First-principles data

DFT (LDA) run on intermetallic V₅Sn (Cmmm) (remark: doubtful: it includes the strain energy of another functional's geometry) finished: ΔE_f = -0.02 eV atom⁻¹
AM05 run on YScSi (yttrium scandium silicide) (I4/mmm), (100)-oriented surface, 8.3-Å-thick slab finished: work function = 2.34 eV
DFT-r2SCAN run on BeCdGe₂As₄ (I4̄) finished: cell parameter a = 5.661 Å, unit-cell edge length c = 11.20 Å
DFT-r2SCAN run on intermetallic LaNi₂Al₃ (P6/mmm) finished: cell parameter a = 5.378 Å, unit-cell edge length c = 4.031 Å
DFT-PBEsol run on Fr₂SnI₄ (francium tin iodide) (I4/mmm), (100)-oriented surface, 15.3-Å-thick slab finished: surface energy = 0.05 J/m^2
r2SCAN+D3(BJ) run on VSe2 (R3m), sheet, 1 layer finished: ΔE_f = -0.75 eV atom⁻¹
SOGGA run on Ga₄Al₂N₃P₃ (P2), neutral aluminum vacancy (VAl) (site 2 of 2), 24-atom simulation cell (remark: doubtful) finished: net μ_spin per cell = 0.045 μB, largest atomic spin magnetic moment = 0.006 μB
DFT-HSE06 run on BeZnTe₂ (beryllium zinc telluride) (P4̄m2), neutral hydrogen in an interstitial position (Hᵢ), 32-atom simulation cell finished: theoretical max. energy gap near E_F = 1.141 eV, theoretical HOMO-LUMO gap = 1.141 eV, net μ_spin per cell = 1 μB, largest atomic spin magnetic moment = 0.154 μB